Calculated properties

K2CaTe2 (space group Ibam)
functional: DFT (r2SCAN)
calculated density: 2.872 g/cc
avg. NN distance r_NN: 3.217 Å
a: 8.363 Å
unit cell dimension b: 13.79 Å
c lattice constant: 7.493 Å
mean bond length between the Ca site and its 4 nearest neighbours: 3.044 Å

MgHg2SSe2 (space group P3m1)
functional: DFT (r2SCAN)
calculated density: 7.791 g/cc
avg. NN distance r_NN: 2.758 Å
a: 3.945 Å
c lattice constant: 9.732 Å
mean bond length between the Hg site and its 6 nearest neighbours: 2.841 Å